Calculated properties

According to r²SCAN+rVV10, KPHSe$_3$ [C2/m] has a computed E$_g$ of 1.2 eV.

At the r²SCAN+rVV10 level, TlCuTe [P$\bar{6}$m2] shows an E$_f$ of -0.2 eV per atom.

According to r²SCAN+rVV10 shifted to the HSE06 gap, Y2Te2S [Ibam] has a computed optical absorption onset relative to E$_g$ of 1.33 eV, a lowest photon energy with direct absorption coefficient α$_{dir}$ ≥ 10 μm⁻¹ of 2.74 eV, a direct-transition absorption coefficient α(589 nm) of 4.2 per μm and a theoretical maximum power conversion efficiency of a 0.5 μm thick solar cell from direct absorption of 4.1 %.

At the r²SCAN shifted to the HSE06 gap level, CuIn$_2$S$_4$ [Imma] shows a static refractive index n(0) of 2.97, a high-frequency relative permittivity of 8.80, an optical constant n at 589 nm of 2.73, an optical birefringence (λ → ∞) of 0.482, a 589 nm birefringence of 1.258 and a lowest photon energy with direct absorption coefficient α$_{dir}$ ≥ 1 μm⁻¹ of 1.54 eV.